Computed values

| crystal | symmetry | system | theory | IP [eV] |
|---|---|---|---|---|
| SrBa₂O₃ | Fddd | (103) face, outermost layer SrBa2O3, subsurface SrBa2O3, from the bulk band edges | DFT-HSE06 | 4.09 |
| GaF₃ | R3̄c | (011̄2) face, outermost layer a half layer of F, subsurface F and Ga, from the bulk band edges | DFT-r2SCAN | 12.11 |
| NaBC₆H₃F₅ | P2₁ | (001) face, outermost layer F, subsurface F and C, from the bulk band edges | r2SCAN+rVV10 | 6.88 |
| ZrSrO₃ | Pnma | (001) face, outermost layer 2 O, subsurface O, from the bulk band edges | DFT-r2SCAN | 6.27 |
| high-pressure clinoenstatite (MgSiO3) | C2/c | (010) surface, ending in MgO2 over MgSi2O2, from the bulk band edges | DFT-r2SCAN | 7.37 |
| HgMgSi₂As₄ | I4̄ | (001) face, outermost layer a half layer of As, subsurface MgSi, from the bulk band edges | DFT-HSE06 | 5.71 |
| Co₂GeO₄ | R3̄m | (011̄2) face, outermost layer Ge, subsurface Co₂O₄, from the bulk band edges | r2SCAN+U | 5.31 |
| AlFeZnO₄ | Imma | (001) face, outermost layer a half layer of Al₂O₄, subsurface Zn, from the bulk band edges | r2SCAN+U | 8.29 |
| HgF₂ | Fm3̄m | (110) face, outermost layer a half layer of HgF₂, subsurface HgF₂, from the bulk band edges | DFT-r2SCAN | 7.80 |
| CaWF5 | C2/c | (10-2) surface, ending in F over CaWF3, from the bulk band edges | DFT-HSE06 | 4.65 |
| Gd4Hf3O12 | P-1 | (1-20) surface, ending in O over O, O and O, from the bulk band edges | DFT-r2SCAN | 6.33 |
| ZrHf₇O₁₆ | I4̄m2 | (101) face, outermost layer 2 O, subsurface 2 O and 4 Hf, from the bulk band edges | DFT-HSE06 | 8.25 |